Computed values

HSE06 + spin-orbit coupling predicts that conduction electrons in BeAg2SiS4 (space group I-4, tetragonal) has a Seebeck coefficient at 300 K (doping 1e+18 per cm³) of -323 μV/K, a Seebeck coefficient at 300 K (doping 1e+19 per cm³) of -146 μV/K and a Seebeck coefficient at 300 K (doping 1e+20 per cm³) of -62 μV/K.
HSE06 + spin-orbit coupling gives conduction electrons in Ca4Sb2S (space group I-42d, tetragonal) a Seebeck coefficient at 300 K (doping 1e+18 per cm³) of -474 μV/K, a Seebeck coefficient at 300 K (doping 1e+19 per cm³) of -284 μV/K, a Seebeck coefficient at 300 K (doping 1e+20 per cm³) of -143 μV/K and a Seebeck coefficient at 300 K (doping 1e+21 per cm³) of -87 μV/K.
r²SCAN + spin-orbit coupling gives electrons in ZnAl2Te3Se (space group P1) a Seebeck coefficient at 300 K (doping 1e+18 per cm³) of -324 μV/K, a Seebeck coefficient at 300 K (doping 1e+19 per cm³) of -152 μV/K, a Seebeck coefficient at 300 K (doping 1e+20 per cm³) of -69 μV/K and a Seebeck coefficient at 300 K (doping 1e+21 per cm³) of -38 μV/K.
r²SCAN + spin-orbit coupling predicts that electrons in Sm3TlC (space group Pm-3m) (remark: The undoped crystal's own electrons and holes change the coefficient by 10 μV/K or more up to 10²⁰ per cm³ at 300 K, up to 10²¹ at 600 K and up to 10²¹ at 900 K, and the second set's often at heavier doping and lower temperature too. Those values, of which some even have their sign reversed, hang on the overlap, and on giving electrons and holes the same relaxation time. r2SCAN can close a real gap. In the DFT code and without spin-orbit coupling, HSE06 gives these bands no gap) has a Seebeck coefficient at 300 K (doping 1e+18 per cm³) of 18 μV/K, a Seebeck coefficient at 300 K (doping 1e+19 per cm³) of 17 μV/K, a Seebeck coefficient at 300 K (doping 1e+20 per cm³) of 4 μV/K and a Seebeck coefficient at 300 K (doping 1e+21 per cm³) of -52 μV/K.
r²SCAN + spin-orbit coupling gives hole transport in spinel ZnY2S4 (remark: The undoped crystal's own electrons and holes change the coefficient by 10 μV/K or more up to 10¹⁸ per cm³ at 900 K, and the second set's often at heavier doping and lower temperature too. Those values hang on the gap, and on giving electrons and holes the same relaxation time. r2SCAN usually makes a gap too narrow. HSE06 gives these bands a gap of 1.61 eV) a Seebeck coefficient at 300 K (doping 1e+18 per cm³) of 561 μV/K, a Seebeck coefficient at 300 K (doping 1e+19 per cm³) of 364 μV/K, a Seebeck coefficient at 300 K (doping 1e+20 per cm³) of 185 μV/K and a Seebeck coefficient at 300 K (doping 1e+21 per cm³) of 68 μV/K.
HSE06 + spin-orbit coupling gives hole transport in MgCaBaAsP (space group Cmc21, orthorhombic) a Seebeck coefficient at 300 K (doping 1e+18 per cm³) of 427 μV/K, a Seebeck coefficient at 300 K (doping 1e+19 per cm³) of 238 μV/K, a Seebeck coefficient at 300 K (doping 1e+20 per cm³) of 98 μV/K and a Seebeck coefficient at 300 K (doping 1e+21 per cm³) of 27 μV/K.
r²SCAN + spin-orbit coupling gives electrons in BaAg2O4 (space group I41/a) (remark: The undoped crystal's own electrons and holes change the coefficient by 10 μV/K or more up to 10¹⁹ per cm³ at 900 K, and the second set's often at heavier doping and lower temperature too. Those values hang on the gap, and on giving electrons and holes the same relaxation time. r2SCAN usually makes a gap too narrow. HSE06 gives these bands a gap of 2.45 eV; The electrons are so heavy that they may hop rather than move in bands, which the calculation assumes) a Seebeck coefficient at 300 K (doping 1e+18 per cm³) of -773 μV/K, a Seebeck coefficient at 300 K (doping 1e+19 per cm³) of -575 μV/K, a Seebeck coefficient at 300 K (doping 1e+20 per cm³) of -377 μV/K and a Seebeck coefficient at 300 K (doping 1e+21 per cm³) of -189 μV/K.
r²SCAN + spin-orbit coupling gives conduction electrons in ZnAg2O4 (space group I41/a, tetragonal) (remark: The undoped crystal's own electrons and holes change the coefficient by 10 μV/K or more up to 10¹⁹ per cm³ at 900 K, and the second set's often at heavier doping and lower temperature too. Those values hang on the gap, and on giving electrons and holes the same relaxation time. r2SCAN usually makes a gap too narrow. HSE06 gives these bands a gap of 2.18 eV) a Seebeck coefficient at 300 K (doping 1e+18 per cm³) of -720 μV/K, a Seebeck coefficient at 300 K (doping 1e+19 per cm³) of -522 μV/K, a Seebeck coefficient at 300 K (doping 1e+20 per cm³) of -325 μV/K and a Seebeck coefficient at 300 K (doping 1e+21 per cm³) of -142 μV/K.
HSE06 + spin-orbit coupling predicts that conduction electrons in SnZrF6 (space group P2/c, monoclinic) has a Seebeck coefficient at 300 K (doping 1e+18 per cm³) of -572 μV/K, a Seebeck coefficient at 300 K (doping 1e+19 per cm³) of -375 μV/K, a Seebeck coefficient at 300 K (doping 1e+20 per cm³) of -191 μV/K and a Seebeck coefficient at 300 K (doping 1e+21 per cm³) of -67 μV/K.
r²SCAN + spin-orbit coupling gives holes in Ba3GeS5 (space group Pnma) a Seebeck coefficient at 300 K (doping 1e+18 per cm³) of 632 μV/K, a Seebeck coefficient at 300 K (doping 1e+19 per cm³) of 435 μV/K, a Seebeck coefficient at 300 K (doping 1e+20 per cm³) of 250 μV/K and a Seebeck coefficient at 300 K (doping 1e+21 per cm³) of 98 μV/K.
r²SCAN + spin-orbit coupling gives hole transport in Ag2BaSiTe3S (space group Cm, monoclinic) (remark: The undoped crystal's own electrons and holes change the coefficient by 10 μV/K or more up to 10¹⁸ per cm³ at 900 K, and the second set's often at heavier doping and lower temperature too. Those values hang on the gap, and on giving electrons and holes the same relaxation time. r2SCAN usually makes a gap too narrow. HSE06 gives these bands a gap of 1.28 eV) a Seebeck coefficient at 300 K (doping 1e+18 per cm³) of 387 μV/K, a Seebeck coefficient at 300 K (doping 1e+19 per cm³) of 198 μV/K, a Seebeck coefficient at 300 K (doping 1e+20 per cm³) of 62 μV/K and a Seebeck coefficient at 300 K (doping 1e+21 per cm³) of 37 μV/K.
r²SCAN + spin-orbit coupling gives hole transport in CuAu-I ordered In0.5Ga0.5As (remark: The undoped crystal's own electrons and holes change the coefficient by 10 μV/K or more up to 10¹⁸ per cm³ at 600 K and up to 10¹⁹ at 900 K, and the second set's often at heavier doping and lower temperature too. Those values, of which some even have their sign reversed, hang on the gap, and on giving electrons and holes the same relaxation time. r2SCAN usually makes a gap too narrow. HSE06 gives these bands a gap of 0.59 eV) a Seebeck coefficient at 300 K (doping 1e+18 per cm³) of 379 μV/K, a Seebeck coefficient at 300 K (doping 1e+19 per cm³) of 222 μV/K, a Seebeck coefficient at 300 K (doping 1e+20 per cm³) of 101 μV/K and a Seebeck coefficient at 300 K (doping 1e+21 per cm³) of 38 μV/K.
HSE06 + spin-orbit coupling gives hole transport in C6H12CaO14P2 (space group P-1, triclinic) (remark: The holes are so heavy that they may hop rather than move in bands, which the calculation assumes) a Seebeck coefficient at 300 K (doping 1e+18 per cm³) of 791 μV/K, a Seebeck coefficient at 300 K (doping 1e+19 per cm³) of 593 μV/K, a Seebeck coefficient at 300 K (doping 1e+20 per cm³) of 394 μV/K and a Seebeck coefficient at 300 K (doping 1e+21 per cm³) of 192 μV/K.
HSE06 + spin-orbit coupling gives holes in CsYZnSe3 (space group Cmcm) a Seebeck coefficient at 300 K (doping 1e+18 per cm³) of 475 μV/K, a Seebeck coefficient at 300 K (doping 1e+19 per cm³) of 283 μV/K, a Seebeck coefficient at 300 K (doping 1e+20 per cm³) of 125 μV/K and a Seebeck coefficient at 300 K (doping 1e+21 per cm³) of 30 μV/K.
HSE06 + spin-orbit coupling gives hole transport in SnAu2SrS4 (space group I222, orthorhombic) a Seebeck coefficient at 300 K (doping 1e+18 per cm³) of 438 μV/K, a Seebeck coefficient at 300 K (doping 1e+19 per cm³) of 244 μV/K, a Seebeck coefficient at 300 K (doping 1e+20 per cm³) of 84 μV/K and a Seebeck coefficient at 300 K (doping 1e+21 per cm³) of 18 μV/K.
HSE06 + spin-orbit coupling gives hole transport in palmierite-type V2Ba3O8 a Seebeck coefficient at 300 K (doping 1e+18 per cm³) of 695 μV/K, a Seebeck coefficient at 300 K (doping 1e+19 per cm³) of 497 μV/K, a Seebeck coefficient at 300 K (doping 1e+20 per cm³) of 305 μV/K and a Seebeck coefficient at 300 K (doping 1e+21 per cm³) of 141 μV/K.
r²SCAN + spin-orbit coupling gives electrons in Na3Ir(NO2)6 (space group R-3m) (remark: The electrons are so heavy that they may hop rather than move in bands, which the calculation assumes) a Seebeck coefficient at 300 K (doping 1e+18 per cm³) of -780 μV/K, a Seebeck coefficient at 300 K (doping 1e+19 per cm³) of -582 μV/K, a Seebeck coefficient at 300 K (doping 1e+20 per cm³) of -383 μV/K and a Seebeck coefficient at 300 K (doping 1e+21 per cm³) of -181 μV/K.
r²SCAN + spin-orbit coupling predicts that electrons in Sr3B2N4 (space group Pm-3m) has a Seebeck coefficient at 300 K (doping 1e+18 per cm³) of -374 μV/K, a Seebeck coefficient at 300 K (doping 1e+19 per cm³) of -187 μV/K and a Seebeck coefficient at 300 K (doping 1e+20 per cm³) of -55 μV/K.
r²SCAN + spin-orbit coupling predicts that electrons in Mg3WN4 (space group Pmn21) has a Seebeck coefficient at 300 K (doping 1e+18 per cm³) of -724 μV/K, a Seebeck coefficient at 300 K (doping 1e+19 per cm³) of -526 μV/K, a Seebeck coefficient at 300 K (doping 1e+20 per cm³) of -334 μV/K and a Seebeck coefficient at 300 K (doping 1e+21 per cm³) of -168 μV/K.
r²SCAN + spin-orbit coupling predicts that electrons in Ca2Ga2GeO7 (space group P21) has a Seebeck coefficient at 300 K (doping 1e+18 per cm³) of -377 μV/K, a Seebeck coefficient at 300 K (doping 1e+19 per cm³) of -189 μV/K and a Seebeck coefficient at 300 K (doping 1e+20 per cm³) of -57 μV/K.
HSE06 + spin-orbit coupling gives conduction electrons in 6H-CdI2 (space group P-3m1, trigonal) a Seebeck coefficient at 300 K (doping 1e+18 per cm³) of -522 μV/K, a Seebeck coefficient at 300 K (doping 1e+19 per cm³) of -324 μV/K, a Seebeck coefficient at 300 K (doping 1e+20 per cm³) of -138 μV/K and a Seebeck coefficient at 300 K (doping 1e+21 per cm³) of -36 μV/K.
HSE06 + spin-orbit coupling gives conduction electrons in Pt2AgS4 (space group P2/m, monoclinic) a Seebeck coefficient at 300 K (doping 1e+18 per cm³) of -449 μV/K, a Seebeck coefficient at 300 K (doping 1e+19 per cm³) of -258 μV/K, a Seebeck coefficient at 300 K (doping 1e+20 per cm³) of -104 μV/K and a Seebeck coefficient at 300 K (doping 1e+21 per cm³) of -37 μV/K.
r²SCAN + spin-orbit coupling predicts that hole transport in In3ZnAsTe4 (space group P1, triclinic) (remark: The undoped crystal's own electrons and holes change the coefficient by 10 μV/K or more up to 10¹⁸ per cm³ at 900 K, and the second set's often at heavier doping and lower temperature too. Those values hang on the gap, and on giving electrons and holes the same relaxation time. r2SCAN usually makes a gap too narrow. HSE06 gives these bands a gap of 1.20 eV) has a Seebeck coefficient at 300 K (doping 1e+18 per cm³) of 446 μV/K, a Seebeck coefficient at 300 K (doping 1e+19 per cm³) of 259 μV/K, a Seebeck coefficient at 300 K (doping 1e+20 per cm³) of 104 μV/K and a Seebeck coefficient at 300 K (doping 1e+21 per cm³) of 30 μV/K.
r²SCAN + spin-orbit coupling predicts that conduction electrons in HgCu2GeTeSe3 (space group Cm, monoclinic) (remark: The undoped crystal's own electrons and holes change the coefficient by 10 μV/K or more up to 10¹⁹ per cm³ at 300 K, up to 10¹⁹ at 600 K and up to 10²⁰ at 900 K, and the second set's often at heavier doping and lower temperature too. Those values hang on the overlap, and on giving electrons and holes the same relaxation time. r2SCAN can close a real gap. HSE06 gives these bands a gap of 0.38 eV) has a Seebeck coefficient at 300 K (doping 1e+18 per cm³) of -51 μV/K, a Seebeck coefficient at 300 K (doping 1e+19 per cm³) of -86 μV/K and a Seebeck coefficient at 300 K (doping 1e+20 per cm³) of -44 μV/K.
r²SCAN + spin-orbit coupling gives conduction electrons in InOF (space group Fddd, orthorhombic) a Seebeck coefficient at 300 K (doping 1e+18 per cm³) of -323 μV/K, a Seebeck coefficient at 300 K (doping 1e+19 per cm³) of -144 μV/K and a Seebeck coefficient at 300 K (doping 1e+20 per cm³) of -39 μV/K.
r²SCAN + spin-orbit coupling predicts that conduction electrons in TeSe2 (space group P-3m1, trigonal) (remark: The undoped crystal's own electrons and holes change the coefficient by 10 μV/K or more up to 10¹⁸ per cm³ at 300 K, up to 10¹⁹ at 600 K and up to 10²⁰ at 900 K, and the second set's often at heavier doping and lower temperature too. Those values, of which some even have their sign reversed, hang on the gap, and on giving electrons and holes the same relaxation time. r2SCAN usually makes a gap too narrow. HSE06 gives these bands a gap of 0.15 eV) has a Seebeck coefficient at 300 K (doping 1e+18 per cm³) of -61 μV/K, a Seebeck coefficient at 300 K (doping 1e+19 per cm³) of -74 μV/K and a Seebeck coefficient at 300 K (doping 1e+20 per cm³) of -46 μV/K.
r²SCAN + spin-orbit coupling gives hole transport in TiCaO3 (space group Cmcm, orthorhombic) a Seebeck coefficient at 300 K (doping 1e+18 per cm³) of 639 μV/K, a Seebeck coefficient at 300 K (doping 1e+19 per cm³) of 441 μV/K, a Seebeck coefficient at 300 K (doping 1e+20 per cm³) of 246 μV/K and a Seebeck coefficient at 300 K (doping 1e+21 per cm³) of 84 μV/K.
HSE06 + spin-orbit coupling gives hole transport in ordered Mg0.5Cd0.5Te (space group Pmc21, orthorhombic) a Seebeck coefficient at 300 K (doping 1e+18 per cm³) of 497 μV/K, a Seebeck coefficient at 300 K (doping 1e+19 per cm³) of 305 μV/K, a Seebeck coefficient at 300 K (doping 1e+20 per cm³) of 139 μV/K and a Seebeck coefficient at 300 K (doping 1e+21 per cm³) of 36 μV/K.
HSE06 + spin-orbit coupling predicts that conduction electrons in fersmite (Nb2CaO6) (remark: The electrons are so heavy that they may hop rather than move in bands, which the calculation assumes) has a Seebeck coefficient at 300 K (doping 1e+18 per cm³) of -795 μV/K, a Seebeck coefficient at 300 K (doping 1e+19 per cm³) of -597 μV/K, a Seebeck coefficient at 300 K (doping 1e+20 per cm³) of -398 μV/K and a Seebeck coefficient at 300 K (doping 1e+21 per cm³) of -201 μV/K.
r²SCAN + spin-orbit coupling gives hole transport in Sr2BN2F (space group Pnma, orthorhombic) a Seebeck coefficient at 300 K (doping 1e+18 per cm³) of 542 μV/K, a Seebeck coefficient at 300 K (doping 1e+19 per cm³) of 345 μV/K, a Seebeck coefficient at 300 K (doping 1e+20 per cm³) of 162 μV/K and a Seebeck coefficient at 300 K (doping 1e+21 per cm³) of 37 μV/K.
HSE06 + spin-orbit coupling predicts that conduction electrons in C5H4Cl2Cu3N3 (space group P21/m, monoclinic) has a Seebeck coefficient at 300 K (doping 1e+18 per cm³) of -626 μV/K, a Seebeck coefficient at 300 K (doping 1e+19 per cm³) of -428 μV/K, a Seebeck coefficient at 300 K (doping 1e+20 per cm³) of -234 μV/K and a Seebeck coefficient at 300 K (doping 1e+21 per cm³) of -65 μV/K.
HSE06 + spin-orbit coupling predicts that conduction electrons in GaCdAsS (space group R3m, rhombohedral) has a Seebeck coefficient at 300 K (doping 1e+18 per cm³) of -194 μV/K and a Seebeck coefficient at 300 K (doping 1e+19 per cm³) of -62 μV/K.